bare Ru(0001), band of the C-H stretch of CH3 bonded to N (the 2nd highest in wavenumber of 7 such; 2 modes per cell) at the reacting site after the step Ta(NMe2)5 → Ta(NMe2)4* + NMe2*, 1.0 nm² cell
functional: r2SCAN+rVV10
remark: such values missed their lab check in r2SCAN+rVV10; the product may have lower forms
harmonic wavenumber of the band's lowest mode: 3108 cm-1
harmonic wavenumber of the band's highest mode: 3131 cm-1

hydroxylated α-cristobalite SiO2(101) (single silanols, 4.9 OH/nm²), band of the symmetric C-H stretch of CH3 bonded to N (2 modes per cell) at the reacting site before the step O-Hf(C5H5)(NMe2)(OH)* + H2O → O-Hf(C5H5)(OH)2* + HNMe2 (earlier: HfCp(NMe2)3 binds at O-H and loses NMe2 as HNMe2, then H2O replaces the grafted group's NMe2 with OH, releasing HNMe2), 1.6 nm² cell
functional: r2SCAN+rVV10
remark: such values missed their lab check in r2SCAN+rVV10
harmonic wavenumber of the band's lowest mode: 2943 cm-1
harmonic wavenumber of the band's highest mode: 2949 cm-1

Si(100)-(2×1):H with one H bonded to each Si of every dimer, band of the umbrella of CH3 bonded to C (mixed with the wag of CH2 bonded to C and N; 7 modes per cell) at the reacting site after the step Si-H* + Hf(NEt2)4 → Si-Hf(NEt2)3* + HNEt2, 1.2 nm² cell
functional: r2SCAN+rVV10
remark: the product may have lower forms
harmonic wavenumber of the band's lowest mode: 1370 cm-1
harmonic wavenumber of the band's highest mode: 1395 cm-1
harmonic wavenumber (as seen by a field normal to the surface): 1389 cm-1
harmonic wavenumber (as seen by a field parallel to the surface): 1380 cm-1